Computed values

| Compound | Space group | Case | Functional | Remark | Surface formation energy [J m-2] | experimental value |
|---|---|---|---|---|---|---|
| Ni3Sn | P63/mmc | (10-10) surface, 13.6 Å film | r2SCAN | - | 1.5 | - |
| titanium orthosilicate | P4̄2₁m, tetragonal | (100) face, 10.9 Å thick film | TM | doubtful: it includes the strain energy of another functional's geometry | 1.1 | - |
| ZrTiMo2C4 | C2/m | (010) surface, 6.2 Å film | r2SCAN | doubtful: it includes the strain energy of another functional's geometry | 2.9 | - |
| Sn₄AgRh₂ | R3̄m, rhombohedral | (101̄1) face, 10.9 Å thick film | PET-MAD-S 1.6 (machine-learned potential) | - | 0.9 | - |
| K₂SCl₄Br₂ | I4/m, tetragonal | (101) face, 17.0 Å thick film | PBEsol+D3(BJ) | doubtful: it includes the strain energy of another functional's geometry | 0.2 | - |
| FeMn₂As | F4̄3m, cubic | (110) face, 10.0 Å thick film | PET-OMat-S (machine-learned potential) | - | 1.4 | - |
| Al₃NiNb₂ | P6₃/mmc, hexagonal | (101̄0) face, 4.4 Å thick film | SOGGA | doubtful: it includes the strain energy of another functional's geometry | 2.4 | - |
| NiIrCaP₂ | I4̄m2, tetragonal | (100) face, 3.9 Å thick film | TM | doubtful: it includes the strain energy of another functional's geometry | 1.3 | - |
| PbCs₂Br₄ | C2/m, monoclinic | (100) face, 12.5 Å thick film | r2SCAN | - | 0.1 | - |
| Mo4Cr | I4/m | (110) surface, 9.7 Å film | r2SCAN | - | 3.3 | - |
| Ni₃Co₂Fe₃ | P4mm, tetragonal | (110) face, 5.2 Å thick film | SevenNet-l3i5 (machine-learned potential) | - | 2.2 | - |
| NiPd₃PtFe₅ | P4mm, tetragonal | (110) face, 7.5 Å thick film | EAM (force field) | - | 1.9 | - |
| Fe4Pt3Pd2 | C2/m | (100) surface, 8.0 Å film | vdW-DF-cx | doubtful: it includes the strain energy of another functional's geometry | 2.5 | - |
| Y2Pt6Si | R-3m | (0001) surface, 17.3 Å film | r²SCAN+SOC | doubtful: it includes the strain energy of another functional's geometry | 1.0 | - |
| NbZr₂ | P4/nmm, tetragonal | (001) face, 11.3 Å thick film | optPBE-vdW | doubtful: it includes the strain energy of another functional's geometry | 1.5 | - |
| IrTi₃ | Immm, orthorhombic | (010) face, 4.4 Å thick film | LDA | doubtful: it includes the strain energy of another functional's geometry | 2.4 | - |
| Ga₅Cu₂Ba | Immm, orthorhombic | (010) face, 17.7 Å thick film | optPBE-vdW | doubtful: it includes the strain energy of another functional's geometry | 0.9 | - |
| InSrClBr₂ | P2₁/m, monoclinic | (010) face, 9.4 Å thick film | PET-OMAD-S (machine-learned potential) | - | 0.2 | - |
| MoV₂Nb | P4/mmm, tetragonal | (110) face, 4.3 Å thick film | HSE06 | doubtful: it includes the strain energy of another functional's geometry | 2.7 | - |
| ZnBaCl₄ | Pbcn, orthorhombic | (001) face, 10.2 Å thick film | vdW-DF2 | doubtful: it includes the strain energy of another functional's geometry | 0.3 | - |
| Ta2Nb2Ru | I4/mmm | (001) surface, 16.3 Å film | r²SCAN+SOC | doubtful: it includes the strain energy of another functional's geometry | 3.3 | - |
| Ti3AuAl2 | P4/mmm | (110) surface, 4.0 Å film | vdW-DF3-opt1 | doubtful: it includes the strain energy of another functional's geometry | 1.9 | - |
| ordered In₀.₈Al₀.₂N | I4̄m2, tetragonal | (100) face, 6.9 Å thick film | PBEsol | doubtful: the cells may differ in a second way, such as a distortion that only some of them made, so their differences needn't come from the stated change | 1.6 | - |
| Sn₂CaK₂S₄ | C2/m, monoclinic | (100) face, 19.5 Å thick film | r²SCAN+D3(BJ) | - | 0.4 | - |
| Al₄Ti₂Hf | I4/mmm, tetragonal | (101) face, 4.1 Å thick film | LDA | doubtful: it includes the strain energy of another functional's geometry | 2.0 | - |
| SnCuSb | P3m1, trigonal | (112̄0) face, 6.1 Å thick film | SevenNet-l3i5 (machine-learned potential) | - | 0.3 | - |
| titanium(II) selenide | Pnma, orthorhombic | (110) face, 9.0 Å thick film | rev-vdW-DF2 | doubtful: it includes the strain energy of another functional's geometry | 1.5 | - |
| CuScOS | P4/nmm, tetragonal | (100) face, 12.6 Å thick film | LDA | - | 1.2 | - |
| 4H-metallic silver | - | (112̄0) face, 4.3 Å thick film | EAM (force field) | - | 1.1 | Ag (Fm-3m): mean surface energy = 1.14 J/m² (crystal-vapor) |
| Ti5Pd3 | P4/mmm | (110) surface, 10.2 Å film | HSE06 | doubtful: it includes the strain energy of another functional's geometry | 2.0 | - |
| AlPtCa | P4/nmm, tetragonal | (100) face, 10.5 Å thick film | AM05 | doubtful: it includes the strain energy of another functional's geometry | 1.2 | - |
| Cu₄Pd₅W | P4/mmm, tetragonal | (110) face, 7.9 Å thick film | EAM (force field) | - | 1.7 | - |